formula, space group, system, method, remark, result
triclinic La2Y3ScTe6, P-1, "neutral antisite Sc on the Y sublattice (ScY) (site 2 of 2), 36-atom cell", r²SCAN, -, mean radial shift ⟨Δr⟩ of the defect's first neighbours (negative if inward) -0.081 Å; largest displacement of a host atom 0.098 Å
Ba3FeTa2O9, P-3m1, "neutral O vacancy (next to 2 Ta), 30-atom cell", r²SCAN, -, mean radial shift ⟨Δr⟩ of the defect's first neighbours (negative if inward) 0.045 Å; largest displacement of a host atom 0.054 Å
Ca4InSb, P4/mmm, "neutral Ca vacancy, 24-atom cell", r²SCAN, -, mean radial shift ⟨Δr⟩ of the defect's first neighbours (negative if inward) -0.089 Å; largest displacement of a host atom 0.300 Å
tetragonal HfZrAu2, P4mm, "neutral antisite Hf on the Zr sublattice (HfZr), 32-atom cell", r²SCAN, -, mean radial shift ⟨Δr⟩ of the defect's first neighbours (negative if inward) -0.008 Å; largest displacement of a host atom 0.014 Å
tetragonal Ca2MgNi4Sb3, P-4m2, "neutral antisite Ni on the Sb sublattice (NiSb) (4-fold site), 30-atom cell", r²SCAN, -, mean radial shift ⟨Δr⟩ of the defect's first neighbours (negative if inward) -0.162 Å; largest displacement of a host atom 0.173 Å
Ca3Sb2S4Te2, C2/m, "neutral Ca vacancy (site 1 of 2), 33-atom cell", r2SCAN+D3(BJ), -, mean radial shift ⟨Δr⟩ of the defect's first neighbours (negative if inward) 0.135 Å; largest displacement of a host atom 0.189 Å
tetragonal Fe3Co4Pt2Ni, P4mm, "neutral Co vacancy (VCo) (site 4 of 4), 40-atom cell", r²SCAN, doubtful: the result may have an error that comes from the set-up or the analysis, mean radial shift ⟨Δr⟩ of the defect's first neighbours (negative if inward) -0.046 Å
trigonal Hf2NbMn8Al, P3m1, "neutral antisite Al on the Mn sublattice (AlMn) (next to 6 Mn), 36-atom cell", r²SCAN, doubtful, mean radial shift ⟨Δr⟩ of the defect's first neighbours (negative if inward) 0.029 Å; largest displacement of a host atom 0.049 Å